DFT results

Compound	Symmetry	Functional	Width of the hyperbolic region [eV]	Interband ε2 averaged over 800–2500 nm
Zn₂La₃Ca	Pmc2₁	DFT (r2SCAN)	0.00	43
Sc₆P₂OS₃	C2/m	DFT (r2SCAN)	0.00	21
GaNi₆Ti	P4/mmm	DFT (r2SCAN)	0.00	47
SrMgNi8Sn4	I422	DFT (r2SCAN)	0.00	35
GaZn₃Ca₃	C2/m	DFT (r2SCAN)	0.00	37
AuCuPd₂Mg₄	R3̄m	DFT (r2SCAN)	0.00	18
CuCaSrAs₂	Cmc2₁	DFT (r2SCAN)	0.14	9.5
Pt₂NiMg₄	R3̄m	DFT (r2SCAN)	0.00	46